1. Hf2ZrC3 (Immm), (010) slab, 4.6 Å thick film: PBEsol surface energy per unit area 2.0 J m-2
2. scheelite-type HfSiO4 (I4_1/a), (001) slab, 10.5 Å thick film: HSE06@PBE valence band maximum below the vacuum level 8.8 eV
3. TiTaSi4 (P2/c), (010) slab, 8.6 Å thick film: PBE WF 4.1 eV
4. Al3InP2As2 (P1): GFN1-xTB (tight binding) volume 23 Å³ per atom
5. LuScTa2O8 (Cm): r2SCAN D_calc 6.862 g/cc, mean nearest-neighbour distance 1.952 angstrom, unit-cell parameter a 13.14 angstrom, unit cell dimension b 3.932 angstrom, lattice constant c 6.946 angstrom, β angle of the conventional unit cell 106.9 deg
6. NaBeSb (P6_3/mmc), B on the Be site (B_Be), -1.6% (0001) epitaxial strain, dopant fraction 1/8: AM05 (remark: doubtful: the moment doesn't fit the electron count, so bands are partly filled on this k-mesh) calculated energy gap between occupied and unoccupied states 0.000 eV
7. MnP-type NiSi, (001) slab, 11.3 Å thick film: RPBE (remark: doubtful: it includes the strain energy of another functional's geometry) surface energy per unit area 1.9 J m-2
8. ordered W0.5Mo0.5 (Cmme), (010) slab, 4.4 Å thick film: r2SCAN WF 4.5 eV
9. LuBi2O4Cl (P4/mmm), neutral Bi self-interstitial (Bi_i), 32-atom supercell: PBE maximum host-atom displacement Δr_max 2.474 angstrom
10. TlBiTe2 (R-3m): HSE06@PBE calculated band gap 0.5 eV
11. BiIn2SbTe6 (Cm), nanosheet, 2L: PET-MAD-S 1.6+D3(BJ) (machine-learned potential) energy of cleavage 0.4 J m-2
12. CoPtSi4 (P4/mmm), (101) surface, 6.4 Å film: MACE-MPA-0 (machine-learned potential) surface energy per unit area 1.2 J m-2